Computed values

simple cubic Si, relaxed from R3̄m by DFT-LDA => density of states within about 0.4 eV of the Fermi level 0.435 states/eV per atom, energy relative to the Pm-3m structure 2.37 meV/atom
C36 NbCo₂, P = 5 GPa by DFT (PBEsol) => density of states within about 0.4 eV of the Fermi level 1.461 states/eV per atom
MgZn₁₃ [Fm3̄c] by DFT (PBEsol) => density of states within about 0.4 eV of the Fermi level 0.163 states/eV per atom
LiFeAs [P4/nmm], no spin by DFT (PBE) => density of states within about 0.4 eV of the Fermi level 0.633 states/eV per atom, energy relative to the ferromagnetic start 4.15 meV per Fe atom
CeC3O6H3 [R3m], -1% biaxial strain in the (0001) plane by r2SCAN meta-GGA => density of states within about 0.4 eV of the Fermi level 0.222 states/eV per atom, spin polarisation near the Fermi level 99.99 %, largest spin moment on one atom 0.962 μB
Ru₂Al₉ [P2₁/c] by r2SCAN+rVV10 => density of states within about 0.4 eV of the Fermi level 0.354 states/eV per atom
TiNbN₂ [Fd3̄m] by r2SCAN meta-GGA => density of states within about 0.4 eV of the Fermi level 0.429 states/eV per atom
Ta₂HfNbCo₆Al₂ [P3m1] by r2SCAN meta-GGA => density of states within about 0.4 eV of the Fermi level 1.092 states/eV per atom
Ag₂V₃S₆Te [P6̄2m], uniaxial strain ∥ [11̄00]: +2.4% by PBEsol+SOC => density of states within about 0.4 eV of the Fermi level 0.475 states/eV per atom
PbMn₃V₄O₁₂ [Im3̄] by PW91 => density of states within about 0.4 eV of the Fermi level 0.417 states/eV per atom, spin polarisation near the Fermi level 86.98 %, largest spin moment on one atom 3.838 μB
NiCr₂Se₄ [Fd3̄m], uniaxial strain ∥ [001]: +0.75% by DFT (PBE) (remark: doubtful) => density of states within about 0.4 eV of the Fermi level 0.551 states/eV per atom, spin polarisation near the Fermi level 56.83 %, largest spin moment on one atom 2.783 μB, energy relative to the unstrained cell 0.161 meV/atom, uniaxial stress, positive in tension 0.422 GPa
WTeReS₉ [P3m1] by DFT (PBEsol) (remark: doubtful: the average over energy may be far from the value at the Fermi level itself, and can even change the other way) => density of states within about 0.4 eV of the Fermi level 0.475 states/eV per atom
Hf₂ZrNbO₈ [Pmm2] by revPBE (remark: doubtful) => density of states within about 0.4 eV of the Fermi level 0.258 states/eV per atom
TaWMo₂Si₈ [Cmm2] by DFT-LDA => density of states within about 0.4 eV of the Fermi level 0.240 states/eV per atom
ZrV5CN5 [P3m1] by DFT-LDA => density of states within about 0.4 eV of the Fermi level 0.470 states/eV per atom
CdMn2O4 [I41/a], on the lattice of MgMn2O4 by DFT (PBEsol) => density of states within about 0.4 eV of the Fermi level 0.279 states/eV per atom, spin polarisation near the Fermi level 43.28 %, largest spin moment on one atom 3.565 μB